r2SCAN meta-GGA gives Ti2Co2RhIrSi2 (P-4m2) a NN Co–Si separation of 2.56 Å, a NN Ti–Co separation of 2.56 Å, a NN Ti–Rh separation of 2.56 Å and a NN Ir–Si separation of 2.57 Å. r²SCAN+U+rVV10 predicts that Tl3CuBr9 (Cc) has a NN Cu–Br separation of 2.39 Å and a NN Tl–Br separation of 2.53 Å. r²SCAN+rVV10 predicts that monoclinic RhTeI (C2/m) has a NN Rh–Te separation of 2.59 Å and a NN Rh–I separation of 2.78 Å. r2SCAN meta-GGA predicts that KLuZnS3 (Cmcm) has a NN Zn–S separation of 2.29 Å, a NN Lu–S separation of 2.69 Å and a NN K–S separation of 3.24 Å. r2SCAN meta-GGA gives Y2InC (P63/mmc) a NN Y–C separation of 2.49 Å and a NN Y–In separation of 3.42 Å. r2SCAN meta-GGA gives orthorhombic TiTa2Ir (Ama2) a NN Ti–Ta separation of 2.53 Å, a shortest Ta–Ta bond length of 2.56 Å and a NN Ta–Ir separation of 2.83 Å. r2SCAN meta-GGA gives tetragonal ScPt6Ga (P4/mmm) a NN Pt–Ga separation of 2.76 Å, a shortest Pt–Pt bond length of 2.76 Å and a NN Sc–Pt separation of 2.80 Å. r2SCAN meta-GGA gives monoclinic Sr2PdGe2 (C2/m) a shortest Ge–Ge bond length of 2.42 Å, a NN Pd–Ge separation of 2.56 Å and a NN Sr–Ge separation of 3.18 Å.